{"formula": "β-Si3N4(0001) with 6.0 × 10^14 cm⁻² NH2 and 6.0 × 10^14 cm⁻² NH", "case": "etch step (*N)Si(OH)3 + HF(g) → *NH + SiF(OH)3(g) (HF breaking the last Si-N back bond; once the site has reacted with 2 H2O), A = 1.50 nm² per surface cell", "xc": "RPBE//r²SCAN+rVV10", "remark": "not checked against measurements", "reactant adsorption energy before reaction (negative means binding) [eV]": -0.58, "ΔE (separated reactants → separated products) [eV]": -1.33, "reaction energy from the separated reactants to the adsorbed products, before desorption [eV]": -1.69, "energy change on desorption of the gaseous product [eV]": 0.36}
{"formula": "bare (100) face of TiN", "case": "reaction Ru(EtCp)2 → C14H17Ru* + H* (by C-H scission, on the surface's metal atoms; Ru(EtCp)2 = bis(ethylcyclopentadienyl)ruthenium) at a full inhibitor layer of butanal (bound by butanal → C4H7O* + ½ H2; 5.6 per nm²), slab cell with a surface area of 1.78 nm²", "xc": "r²SCAN+rVV10", "remark": "an unconfirmed saddle", "net Bader charge of the reacting C atom at the TS [e]": -0.32, "net Bader charge of the reacting H atom at the TS [e]": -0.25}
{"formula": "P42/nmc tetragonal Hf0.5Zr0.5O2 containing 12.5% scandium and 12.5% tantalum on the metal sites", "case": "relaxed lattice parameters and positions (zero stress), one Hf12Zr12Sc4Ta4O64 SQS, no configurational averaging", "xc": "r²SCAN+rVV10", "remark": "this method missed its lab check", "tr(ε^S)/3 (static, relative)": 53.6, "lowest principal static κ at fixed strain": 19.8, "middle principal static relative permittivity at fixed strain": 53.9, "largest principal static εr at constant strain": 87.0}
{"formula": "an isolated pair of neutral Kr atoms", "case": "lowest electronic state found", "xc": "scalar-relativistic r²SCAN", "ε_HOMO(R = 0.3 Å) [eV]": -5.41, "ε_HOMO(R = 0.35 Å) [eV]": -4.89, "ε_HOMO(R = 0.4 Å) [eV]": -3.85, "ε_HOMO(R = 0.45 Å) [eV]": -4.56, "ε_HOMO(R = 0.5 Å) [eV]": -5.25, "ε_HOMO(R = 0.6 Å) [eV]": -4.38}
{"formula": "OH-terminated Cu2O(100) (5.6 bridging groups per nm², a model for native Cu oxide) relative to OH-terminated amorphous SiO2 (4.1 groups per nm²)", "case": "initial uptake of tricarbonyl(trimethylenemethane)ruthenium after the inhibitor butanethiol (100 Pa; a full layer wherever it stays), P_prec = 10 Pa", "xc": "transition-state theory on rev-vdW-DF2//r²SCAN+rVV10 (no better than guessing on published processes)", "remark": "this method missed its lab check on sticking probabilities; first steps on ideal surfaces, not a film's selectivity; one patch of a glass that a learned potential made; the limits are for a further step that takes 1 s or no time; the reference surface relaxed to a lower form; the slab has a lower form; this approach missed its lab check on selectivity; uptake on oxidised Cu may be too low", "lower limit of the base-10 logarithm of the rate of uptake on oxidised Cu relative to that on SiO2 at 250 °C": -57.0, "lower limit of the base-10 logarithm of the rate of uptake on oxidised Cu relative to that on SiO2 at 350 °C": -47.7, "upper estimate of the log10 relative uptake rate, surface-oxidized Cu versus SiO2, at 250 °C": -54.7, "upper estimate of the log10 relative uptake rate, surface-oxidized Cu versus SiO2, at 350 °C": -43.7}
{"formula": "bare anatase TiO2(101)", "case": "reaction Ti* + 2 AlCl3(g) → [2 Al in Ti's place, with 2 Cl adsorbed]* + TiCl4(g) at a top Ti atom (originally bonded to 5 O), 1.55 nm² cell", "xc": "RPBE//r²SCAN+rVV10", "remark": "not checked against measurements", "reaction energy for the conversion step [eV]": -2.10}
{"formula": "amorphous In-Zn oxide (In:Zn = 5:1)", "case": "O atom (bonded to 4 In; 3.10 Å from the defect) at an O vacancy holding two H (charge +2; as one H on metal and a hydroxyl; the missing O was bonded to 4 In and 1 Zn; nearest metals Zn at 2.0 Å, In at 2.3 Å, In at 2.6 Å, In at 2.7 Å and In at 2.8 Å)", "xc": "LAK on r²SCAN geometries", "remark": "such values missed their lab check; a learned potential made the glass", "nuclear quadrupole coupling constant C_Q of ¹⁷O [MHz]": -3.98}
{"formula": "Ga2O3 in the amorphous state", "case": "O atom (bonded to 3 Ga; 2.73 Å from the defect) at an O vacancy holding one H (charge +1; as H on metal; the missing O was bonded to 3 Ga; nearest metals Ga at 1.7 Å, Ga at 1.9 Å, Ga at 2.5 Å, Ga at 3.1 Å and Ga at 3.5 Å)", "xc": "r2SCAN meta-GGA", "remark": "not checked against measurements; a learned potential made the glass; without the cell's charged background, about 0.2 eV higher per unit of positive charge; with the core hole its sign may differ", "initial-state oxygen 1s core-electron binding energy minus its mean value in the film without defects [eV]": 0.01, "ΔEB(O 1s, initial state) with respect to the same site in the defect-free cell [eV]": 0.17}
{"formula": "4H-SiC", "sg": "P63mc", "case": "interstitial C, 4H polytype, charge 0, spin 1, about Cs symmetry, nucleus: C with 4 Si at 1.85 to 1.91 Å, 3.75 Å from the atom with the most spin, mean of 4 alike", "xc": "PBEsol on HSE06 geometries", "carbon-13 contact hyperfine coupling [MHz]": 17.8, "dipolar ¹³C hyperfine coupling constant T (A∥ = a_iso + 2T) [MHz]": 1.60, "Voronoi atomic spin population ρ [electrons]": 0.035}
{"formula": "SiOCH, modeled as methylated amorphous SiO2 with 2.8 Si-CH3 and 1.4 OH per nm²", "case": "reaction O-H* + SiH2I2 → O-SiHI2* + H2, slab cell with a surface area of 1.45 nm²", "xc": "rev-vdW-DF2//r²SCAN+rVV10", "remark": "not checked against measurements; one patch of a glass that a learned potential made; the slab may have a lower form", "energy of the adsorbed products relative to the separated reactants [eV]": -1.28, "reaction energy between isolated reactants and isolated products [eV]": -1.23, "gaseous product desorption energy [eV]": 0.04}
{"formula": "the reaction RhCl(PF3)2* → RhCl(PF3)* + PF3* on Rh(111)", "xc": "RPBE//rev-vdW-DF2", "remark": "this method puts whole depositions too far uphill", "ΔEr (each adsorbed species calculated separately) [eV]": -0.46}
{"formula": "clean (001) surface of C54-phase TiSi2 compared with an amorphous SiO2 surface bearing 4.1 OH/nm²", "case": "initial uptake of bis(cyclopentadienyl)dihydridomolybdenum with no inhibitor, P_prec = 10 Pa", "xc": "transition-state theory on r²SCAN+rVV10 (no better than guessing on published processes)", "remark": "this method missed its lab check on sticking probabilities; first steps on ideal surfaces, not a film's selectivity; one patch of a glass that a learned potential made; the limits are for a further step that takes 1 s or no time; the slab has a lower form; this approach missed its lab check on selectivity; uptake on SiO2 may be too high; uptake on TiSi2(001) may be too high", "lower limit of lg(r_TiSi2(001)/r_SiO2) at 150 °C": 0.0, "lower limit of lg(r_TiSi2(001)/r_SiO2) at 250 °C": 4.7, "upper-bound log10 uptake-rate ratio TiSi2(001)/SiO2 at 150 °C": 7.5, "upper-bound log10 uptake-rate ratio TiSi2(001)/SiO2 at 250 °C": 6.9}
{"formula": "an isolated pair of neutral Be and Ag atoms", "case": "lowest electronic state found, relative to the separate atoms", "xc": "scalar-relativistic CCSD(T)", "remark": "not checked against measurements", "interaction energy at a separation of 0.4 Å [eV]": 757.2, "interaction energy at a separation of 0.45 Å [eV]": 548.7, "interaction energy at a separation of 0.5 Å [eV]": 408.9, "interaction energy at a separation of 0.6 Å [eV]": 241.4, "interaction energy at a separation of 0.7 Å [eV]": 147.6, "interaction energy at a separation of 0.8 Å [eV]": 89.49}
{"formula": "pseudomorphic Au on Ti(0001)", "case": "3 monolayers", "xc": "r²SCAN+rVV10", "remark": "the slab's magnetism may be an artefact", "work function (WF) [eV]": 5.25, "nearest-neighbour distance between first-layer atoms and substrate Ti atoms [angstrom]": 2.77, "magnitude of the Hirshfeld spin moment per top-layer atom [μB]": 0.00, "first moment of the top layer's d-projected DOS relative to EF [eV]": -3.57}
{"formula": "a 4-atom Ir cluster on Cu(100)", "case": "unreacted with the surface", "xc": "r²SCAN+rVV10", "remark": "this method missed its lab check; a larger cell may hold a lower, longer shape", "energy of the heaped or upright form less the flat-lying form [eV]": 1.73}
{"formula": "the gas-phase reaction MoI3 → MoI2 + I", "xc": "optB88-vdW//PBE0-D3(BJ)", "remark": "not checked against measurements", "reaction enthalpy ΔrH at T = 298 K [kJ mol⁻¹]": 274.3}
{"formula": "diamond cubic Si", "sg": "Fd-3m", "case": "V_Si-Li_i pair, μ_tot(q = 0) = 3 μB, μ_tot(q = -1) = 2 μB", "xc": "HSE06 hybrid DFT", "remark": "the spin is unsure; the carrier changes its orbital on the way; from an extrapolated curve; such barriers missed their lab check, and real ones can be far lower", "Eb,n (classical, CC diagram, q = 0 before capture) [eV]": 0.09, "classical hole trapping barrier from configuration-coordinate potential energy curves, defect charge -1 before capture [eV]": 0.66}
{"formula": "hafnon (HfO4Si)", "case": "Al_Si, charge +1, spin 1, about C2 symmetry, nucleus: O with 1 Al at 1.79 Å and 2 Hf at 2.19 to 2.36 Å, with the most spin, mean of 2 alike", "xc": "DD-PBE0 on HSE06 geometries", "remark": "a lower, rearranged state exists", "Fermi contact hyperfine coupling a_iso of ¹⁷O [MHz]": -24.5, "electron–nuclear dipolar coupling constant T for ¹⁷O (A∥ = A_iso + 2T) [MHz]": -63.0, "¹⁷O quadrupolar coupling constant CQ [MHz]": -14.6, "Voronoi atomic spin population ρ [electrons]": 0.856}
{"formula": "amorphous InGaZnO4", "case": "Ga atom (bonded to 4 O; 3.87 Å from the defect) at interstitial H (charge -1; as a hydroxyl; nearest metals Zn at 2.2 Å, Zn at 2.3 Å, Ga at 2.4 Å, In at 2.7 Å and In at 3.0 Å)", "xc": "LAK on r²SCAN geometries", "remark": "such values missed their lab check; a learned potential made the glass; it may ionize in a larger cell; metals trap two of the electrons, and in HSE06 such forms are almost never as stable as charge +1; includes a lasting rearrangement of the glass", "⁷¹Ga quadrupolar coupling constant C_Q [MHz]": 14.0}
{"formula": "amorphous mixed oxide of indium, gallium and zinc in the atomic proportions 5:1:6", "case": "In atom (bonded to 5 O; 3.23 Å from the defect) at interstitial H (charge -1; as a hydroxyl; nearest metals Zn at 2.4 Å, Ga at 2.5 Å, Zn at 2.6 Å, In at 2.8 Å and In at 3.0 Å)", "xc": "r2SCAN meta-GGA", "remark": "such values missed their lab check, which had only other elements; a learned potential made the glass; it may ionize in a larger cell; metals trap two of the electrons, and in HSE06 such forms are almost never as stable as charge +1", "quadrupole coupling constant C_Q of ¹¹⁵In [MHz]": -135, "ηQ": 0.46}
{"formula": "amorphous Ga-Zn oxide (Ga:Zn = 1:2)", "case": "O atom (bonded to 2 Ga and 2 Zn; 3.01 Å from the defect) at an O vacancy holding two H (charge +2; as one H on metal and a hydroxyl; the missing O was bonded to 2 Ga and 1 Zn; nearest metals Ga at 1.8 Å, Ga at 1.9 Å, Zn at 2.3 Å, Zn at 2.7 Å and Zn at 3.6 Å)", "xc": "LAK on r²SCAN geometries", "remark": "such values missed their lab check; a learned potential made the glass", "nuclear quadrupole coupling constant C_Q of ¹⁷O [MHz]": 2.62}
{"formula": "monoclinic HfO2", "sg": "P21/c", "case": "Ta_i, charge +2, spin 1/2, about C1 symmetry, nucleus: O with 4 Hf at 2.15 to 2.46 Å, 1 Ta at 2.39 Å and 1 O at 2.41 Å, 2.39 Å from the atom with the most spin", "xc": "HSE06 hybrid DFT", "¹⁷O A-tensor eigenvalue of smallest magnitude [MHz]": -10.1, "¹⁷O A-tensor eigenvalue of intermediate magnitude [MHz]": -10.8, "¹⁷O HFC principal value Aii (greatest in magnitude) [MHz]": -13.0, "core spin-polarisation contribution to A_iso(¹⁷O) [MHz]": -0.07}
{"formula": "single Cu adatom on Ge(100)-(2×1):H (1 H per Ge dimer atom)", "xc": "transition-state theory on PBEsol with r²SCAN+rVV10's prefactor", "remark": "the same calculation in r2SCAN+rVV10 missed its lab check on barriers; a lower route may have been missed; a lower site may have been missed; the adatom is metastable, as it's lower once it enters or rearranges the surface; the prefactor is assumed, and may be tenfold off", "jump rate per path along the easiest diffusion direction at 25 °C [s⁻¹]": 1600, "jump rate per path along the easiest diffusion direction at 100 °C [s⁻¹]": 110000, "jump rate per path along the easiest diffusion direction at 250 °C [s⁻¹]": 1.3e+07, "jump rate per path along the easiest diffusion direction at 400 °C [s⁻¹]": 1.8e+08}
{"formula": "Ga–O bond cleavage in Ga(OH)F(H2O)-OGa(OH)2(H2O) (a cluster model of Ga2O3) by HCl in aqueous solution", "case": "3 additional explicit water molecules, 1 M preassociated etchant, incoming ligand binds to the metal first", "xc": "ωB97M-V/SMD//B3LYP-D4", "remark": "this method missed its lab check; the metal has fewer neighbors than in many solids, so may react far more easily than its film; the metal may hold too few waters; ωB97M-V's barriers on metals are below measured ones; forms with a further bridge, which can be much lower, were left out", "in vacuo electronic energy contribution to the free energy of activation at 25 °C [kJ mol⁻¹]": 62.5, "implicit solvation contribution to the free energy barrier at 25 °C [kJ mol⁻¹]": -31.1, "zero-point vibrational energy (ZPVE) contribution to the Gibbs energy of activation at 25 °C [kJ mol⁻¹]": 3.2, "thermal contribution to the activation enthalpy (excluding zero-point energy) at 25 °C [kJ mol⁻¹]": -5.1, "entropy term (-TΔS) of the free energy barrier at 25 °C [kJ mol⁻¹]": 11.4}
{"formula": "ordered Hf0.5Zr0.5O2", "sg": "Pc", "case": "Al_Hf-V_O pair, polar orthorhombic phase, Hf and Zr in alternate (001) planes, charge 0, spin 1/2, on the O site with 2 Hf and 2 Zr at a mean 2.19 Å, about C1 symmetry, nucleus: O with 1 Al at 2.01 Å, 2 Zr at 2.19 to 2.46 Å and 1 Hf at 2.21 Å, 2.21 Å from the atom with the most spin", "xc": "r²SCAN on HSE06 geometries", "remark": "in a test radical the isotropic part was over 25% off the all-electron value", "Fermi contact hyperfine coupling a_iso of ¹⁷O [MHz]": -9.69, "electron–nuclear dipolar coupling constant T for ¹⁷O (A∥ = A_iso + 2T) [MHz]": -2.39}
{"formula": "the reaction SiCH2CHCH2* → CH2CHCH2* + Si* on Ni-terminated δ-Ni2Si(100) (axes b < a < c)", "xc": "rev-vdW-DF2", "remark": "this method missed its lab check", "reaction barrier measured from the adsorbed reactant [eV]": 0.97}
{"formula": "O interstitial in amorphous In-Ga-Zn-O (In:Ga:Zn = 2:1:1)", "case": "at a site where it rests at charge 0 as a peroxide ion, with O bonded to In at 2.18 Å, Ga at 2.19 Å, In at 2.24 Å, and O bonded to In at 2.11 Å", "xc": "HSE06 (relaxed in HSE06)", "remark": "a learned potential made the glass; not checked against measurements, and a related check on crystals missed; one site in one model", "transition level ε(0/−) measured down from the CBM [eV]": 0.14, "transition level ε(−/2−) measured down from the CBM [eV]": 1.52, "transition level ε(0/2−) measured from the VBM [eV]": 1.59, "transition level ε(0/−) measured from the VBM [eV]": 2.28, "transition level ε(−/2−) measured from the VBM [eV]": 0.90}
{"formula": "bare (0001)-oriented ruthenium surface", "case": "surface Ru atom (bonded to 9 Ru, and to Br of the adsorbate; level with the adsorbate-free surface's top heavy atom) beside intact adsorbed HBr, θ = 0.99 nm⁻²", "xc": "r²SCAN ΔSCF on r²SCAN+rVV10 geometries", "remark": "at best metastable, as a reacted form is lower", "Ru 3d5/2 binding energy (referenced to the Fermi level, calibrated to one measured line) [eV]": 279.71, "Ru 3d5/2 CLS relative to the substrate component [eV]": -0.29, "initial-state term of ΔEB(Ru 3d5/2) relative to the substrate line [eV]": -0.25, "final-state relaxation term in BE(Ru 3d5/2) − BE(substrate Ru 3d5/2) [eV]": -0.04}
{"formula": "cyclo[CH2CH2CH2CHCH]* -> cyclo[CH2CH2CHCHCH]* + H* on Si-terminated TaSi2(10-12)", "xc": "harmonic transition-state theory on r²SCAN+rVV10//rev-vdW-DF2", "remark": "the same calculation in rev-vdW-DF2 missed its lab check on barriers", "log10(kf/s⁻¹) at 200 °C": 7.0, "log10(kf/s⁻¹) at 300 °C": 8.1, "log10(kf/s⁻¹) at 400 °C": 8.8, "log10 kb (s⁻¹ per site, unit coverages) at 300 °C": 6.7, "log10 of the reactive sticking coefficient at 300 °C": -0.1}
{"formula": "gas-phase reaction InH2Cl → InHCl + H", "xc": "PBE0-D3(BJ)", "In-H bond length to the leaving ligand in the reactant [angstrom]": 1.706, "total Mayer-Wiberg bond order to the leaving ligand": 0.91, "reciprocal of the compliance constant of the bond that breaks [N/m]": 203, "sum of Bader atomic charges over the leaving ligand in the reactant [e]": -0.32, "electronic bond dissociation energy without fragment relaxation [kJ mol⁻¹]": 293}
{"formula": "cubic O3Y2", "sg": "Ia-3", "case": "V_Y, charge 0, spin 1/2, on the Y site with 6 O at a mean 2.28 Å, about C2 symmetry, nucleus: O with 1 O at 1.32 Å and 2 Y at 2.57 to 2.61 Å, with the most spin, mean of 2 alike", "xc": "r²SCAN on HSE06 geometries", "Voronoi atomic spin population ρ [electrons]": 0.467}
{"formula": "the gas-phase dissociative electron attachment e⁻ + ZrF4(NMe3) → ZrF4⁻ + NMe3", "xc": "ωB97M-V//ωB97X-D3(BJ)", "remark": "not checked against measurements", "thermochemical reaction threshold ΔE(0 K) [eV]": 0.62}